Calculated properties

detailed balance with unit sticking on rev-vdW-DF2 predicts that cyclo[CH(CH3)CH2CH2CH2CH2] adsorbed on Rh(111) (remark: this method missed its lab check on binding energies) has a log₁₀ of the desorption rate coefficient in s⁻¹ at 200 °C of 8.3, a log₁₀ of the desorption rate coefficient in s⁻¹ at 300 °C of 9.8 and a log₁₀ of the desorption rate coefficient in s⁻¹ at 400 °C of 10.7. r2SCAN+rVV10 gives wurtzite GaN with 33.3% Lu on the cation sublattice (fully relaxed, single Ga₃₂Lu₁₆N₄₈ SQS) (remark: this method missed its lab check) an ion-clamped dielectric constant perpendicular to c of 5.81 and a high-frequency dielectric constant parallel to the c axis of 5.95. ωB97M-V//PBE0-D3(BJ) gives the gas-phase reaction Zn(OiPr)2 → ZnH(OiPr) + Me2CO (remark: not checked against measurements) a reaction enthalpy ΔHr at T = 298 K of 65.7 kJ mol⁻¹, a ΔG_rxn at 298 K and 1 bar of 12 kJ mol⁻¹, a ΔG_rxn at 500 K and 1 bar of -27 kJ mol⁻¹ and a ΔG_rxn at 700 K and 1 bar of -66 kJ mol⁻¹. HSE06 on r2SCAN+rVV10 geometries predicts that wurtzite AlN with B on 25% of the cation sites, with the dopants confined to every second basal plane (stress-free, Al36B12N48 cell, lowest unconstrained path found for polarization reversal in 48 formula units) (remark: not checked against measurements) has a polarization switching barrier of 69.0 meV per formula unit. transition-state theory on r2SCAN+rVV10 gives the reaction [C4H9S]* + Hf(NMe2)4 → NMe2* + [C4H9S]Hf(NMe2)3 (Hf(NMe2)4 = tetrakis(dimethylamido)hafnium) at a full inhibitor layer of butanethiol (bound by BuSH + OH* → C4H9S* + H2O; 5.7 per nm²) on w-CoO(0001) with a bridging OH density of 5.7 × 10¹⁴ cm⁻² (Co native oxide model) (in-plane cell area 1.40 nm², pressure of the gas 10 Pa) (remark: not checked against measurements; from a constrained structure, not a true saddle; the final products' energy is unknown; with estimated vibrations) a log10 of the net rate per site in s⁻¹ at 150 °C, ignoring competing reactions of -91.2, a log10 of the net rate per site in s⁻¹ at 250 °C, ignoring competing reactions of -74.8 and a log10 of the net rate per site in s⁻¹ at 350 °C, ignoring competing reactions of -63.6. ωB97M-V/SMD//B3LYP-D4 gives Si nitride Si-N scission by H₃PO₄ (Si(NHSiH₃)₂(NH₂)-NHSiH₃ cluster, aqueous phase) (with 3 extra explicit water molecules and 1 M etchant, via an associative route) (remark: this method missed its lab check) a Gibbs free energy of the product complex relative to the separated reactants at 25 °C of -55.1 kJ mol⁻¹. LDA on PBEsol geometries predicts that randomly distributed O interstitials in Ni₂Al₃ (P3̄m1) (3.0 per 100 host sites, initial site from a DFT search) (remark: the interstitials may not be on their most stable site; many interstitials left their starting site) has a density of states at the Fermi level of 0.27 states/(eV atom). hybrid DFT (HSE06) predicts that TiNiGe (Pnma) (r2SCAN-relaxed structure, b < a < c) (remark: its Fermi surface is small, so slight doping could change this greatly) has a resistivity–mean free path product for transport along a, constant-λ approximation of 275 ×10⁻¹⁶ Ω m², a ρ₀λ product along b (constant mean free path approximation) of 97.4 ×10⁻¹⁶ Ω m², a ρ₀λ product along c (constant mean free path approximation) of 204 ×10⁻¹⁶ Ω m² and a ρλ (constant λ, from direction-averaged σ) of 160 ×10⁻¹⁶ Ω m². HSE06 (partly with r2SCAN force constants) + T-matrix and Boltzmann transport predicts that the point defect C_Sb in AlSb (charge -1, defect conc. 1E20 cm-3, w/o free-carrier scattering) (remark: the same calculation in r2SCAN missed its lab check on dopants that give free carriers; the defect's scattering is probably a little low) has a drop in κ_lat at T = 300 K of 62 % and a Δ(1/κ) at 300 K of 23 m K/kW. r2SCAN+rVV10 predicts that a C atom (bonded to 3 H and C; one of 2 alike) of gaseous bis(1-dimethylamino-2-propoxo)nickel (Ni(dmap)2) (isolated molecule) has a C-H bond distance of 1.09 Å and a length of the C–C bond of 1.52 Å. hybrid DFT (HSE06) predicts that As on Si's site next to As on Si's site in alpha-quartz SiO2 (P3221) (charge +1, spin 1/2, about C1 symmetry, nucleus: O with 1 Si at 1.64 Å and 1 As at 1.72 Å, 1.72 Å from the atom with the most spin) (remark: this charge is never the stable one) has an isotropic hyperfine parameter a for ¹⁷O of -79.9 MHz, an axial component of the ¹⁷O hyperfine tensor, (A∥ − A_iso)/2 of -8.31 MHz, a ¹⁷O NQCC of -8.23 MHz, a quadrupole asymmetry parameter of 0.25, an atomic spin population (Voronoi partitioning) of 0.049 electrons and an integrated s spin density inside the atomic PAW sphere of 0.009 electrons. ωB97M-V/SMD//B3LYP-D4 with 12 explicit outer waters predicts that [Ge(OH)₆]²⁻(aq) + C₄H₆O₆(aq) ⇌ [Ge(C₄H₃O₆)(OH)₃]²⁻(aq) + 3 H₂O (ligand, in any protonation state: L-tartrate) (remark: not checked against measurements, and ωB97M-V/SMD's mean absolute error on binding constants is 1.8 log units) has a log K value for the reaction at 25 °C of 17.4 and a standard Gibbs free energy of reaction at 25 °C of -99.2 kJ mol⁻¹. DFT (r2SCAN) gives a Zn atom (bonded to 4 O; 3.89 Å from the defect) at an O vacancy holding one H (charge +1; as H on metal; the missing O was bonded to 3 In and 1 Zn; nearest metals Zn at 1.8 Å, In at 2.1 Å, In at 2.3 Å, In at 2.6 Å and In at 3.4 Å) in amorphous In-Zn oxide (In:Zn = 2:1) (remark: such values missed their lab check; a learned potential made the glass) a ⁶⁷Zn NQCC (C_Q) of -17.4 MHz and a η (EFG) of 0.31. DD-PBE0 on HSE06 geometries predicts that C on O's site next to N on O's site in monoclinic HfO2 (P21/c) (charge +2, spin 1/2, on the O site with 3 Hf at a mean 2.08 Å and the O site with 3 Hf at a mean 2.08 Å, about C1 symmetry, nucleus: Hf with 6 O at 2.03 to 2.25 Å and 1 C at 2.38 Å, 2.38 Å from the atom with the most spin) has an atomic spin population (Voronoi partitioning) of 0.047 electrons. scalar-relativistic r2SCAN predicts that the P + Zr system (two neutral atoms in free space) (lowest electronic state found, positive when Zr carries the partial positive charge) has a dipole moment μ at an interatomic distance of 1.1 Å of 1.79 D, a dipole moment μ at an interatomic distance of 1.2 Å of 2.05 D, a dipole moment μ at an interatomic distance of 1.3 Å of 2.10 D, a dipole moment μ at an interatomic distance of 1.4 Å of -0.56 D, a dipole moment μ at an interatomic distance of 1.5 Å of 0.48 D and a dipole moment μ at an interatomic distance of 1.6 Å of 1.66 D. HSE06-D3(BJ)//r2SCAN+rVV10 gives the reaction SiHCl3 → SiHCl2* + Cl* on adsorbate-free Si(100) with p(2×2) dimer buckling (in-plane cell area 1.18 nm²) (remark: not checked against measurements) a ΔE, separated reactants → adsorbed products of -2.66 eV. B2GP-PLYP-D3(BJ)//ωB97X-D3(BJ) gives gaseous Si(nPr)F3 (name: trifluoro(propyl)silane) (remark: not checked against measurements) a VIE of 11.71 eV and an AIE of 10.55 eV. LAK ΔSCF on r2SCAN geometries predicts that an O atom (neighbours In at 2.01 Å (which has 5 O), In at 2.06 Å (5 O), In at 2.12 Å (6 O); 2.94 Å from the defect) at an O vacancy (charge +2; the missing O was bonded to 4 In; nearest metals In at 2.5 Å, In at 2.6 Å, In at 2.6 Å, In at 2.8 Å and In at 3.3 Å) in amorphous In2O3 (remark: not checked against measurements; a learned potential made the glass; without the cell's charged background, about 0.2 eV higher per unit of positive charge) has an O 1s BE shift vs. mean O BE of the defect-free film of 0.14 eV. RPBE//rev-vdW-DF2 gives breakdown of CH₃CH₂C(O)CCHCCHCH already adsorbed on molybdenum (110) into CH₃CH₂C(O)CCHC* and C₂H₂* (remark: not checked against measurements) a reaction energy with each species adsorbed separately of -0.59 eV. transition-state theory on r2SCAN+rVV10 gives the reaction N-H* + Si3H8 → N-SiH(SiH3)2* + H2 on amorphous Si₂N₂O surface model with NH₂, OH and NH groups at respective areal densities of 1.7, 3.4 and 3.4 nm⁻² (in-plane cell area 1.18 nm², pressure of the gas 10 Pa) (remark: this method missed its lab check on sticking probabilities; its edge-sharing tetrahedra may be unusually reactive; one patch of a glass that a learned potential made; the slab has a lower form; with estimated vibrations) a log10 of the net rate per site in s⁻¹ at 150 °C, ignoring competing reactions of -14.6, a log10 of the net rate per site in s⁻¹ at 250 °C, ignoring competing reactions of -12.1, a log10 of the net rate per site in s⁻¹ at 350 °C, ignoring competing reactions of -10.4 and a log10 of the net rate per site in s⁻¹ at 450 °C, ignoring competing reactions of -9.1. DFT (LDA) predicts that antipolar orthorhombic Hf₀.₅Zr₀.₅O₂ (Pbca) with 3.12 cat.% La, 3.12 cat.% Ga and charge-compensating oxygen vacancies (1.56% of O sites) (fully relaxed, single Hf₁₅Zr₁₅LaGaO₆₃ SQS) (remark: not checked against measurements) has a shortest pseudocubic lattice parameter of 4.970 Å, a bpc (apc ≤ bpc ≤ cpc) of 5.029 Å and a longest pseudocubic lattice parameter of 5.192 Å. DFT (PBEsol) gives randomly distributed substitutional P on Al sites in Al (Fm3̄m) (c = 2.9/100 per lattice site) a density of states at the Fermi level of 0.40 states/(eV atom). harmonic transition-state theory on rev-vdW-DF2 predicts that the elementary step CH₃C(C)CH₃* + O* → CH₃C(C)CH₂* + OH* on W(110) (remark: this method missed its lab check on barriers) has a log10 of the forward rate constant in site⁻¹ s⁻¹ at 200 °C and unit coverages of 0.5, a log10 of the forward rate constant in site⁻¹ s⁻¹ at 300 °C and unit coverages of 2.7, a log10 of the forward rate constant in site⁻¹ s⁻¹ at 400 °C and unit coverages of 4.3 and a log10 of the reverse rate constant in s⁻¹ at 300 °C, per site at unit coverages of 8.3. r2SCAN-D4//ωB97X-D3(BJ) predicts that the reaction SbOBr(g) + e⁻ → SbO⁺(g) + Br⁻(g) + e⁻ (remark: not checked against measurements) has a thermochemical threshold at 0 K of 7.86 eV.